crystal, system, method, remark, result
reduced-density amorphous InGaZnO₄ (ρ = 4.75 g cm⁻³), "O atom (bonded to 1 Ga and 2 Zn; 3.24 Å from the defect) at an O vacancy (charge +2; the missing O was bonded to 1 In, 1 Ga and 1 Zn; nearest metals In at 2.4 Å, Zn at 2.5 Å, Ga at 3.0 Å, Ga at 3.4 Å and Zn at 3.8 Å)", r2SCAN meta-GGA, such values missed their lab check; a learned potential made the glass; includes a lasting rearrangement of the glass, quadrupole coupling C_Q of ¹⁷O 4.95 MHz; field-gradient asymmetry η 0.16
amorphous SiO2 with 4.1 OH per nm², "reaction [C7H17NO2Si]H* + Ru(EtCp)2 → [C7H17NO2Si]Ru(EtCp)* + EtCpH (Ru(EtCp)2 = bis(ethylcyclopentadienyl)ruthenium) at a full inhibitor layer of (3-aminopropyl)triethoxysilane (bound by APTES + H* → SiC7H18NO2* + C2H6O; 1.4 per nm²), 1.45 nm² cell", r2SCAN+rVV10, not checked against measurements; one patch of a glass that a learned potential made; the slab has a lower form, reaction energy (from the separated reactants to the adsorbed products) 1.39 eV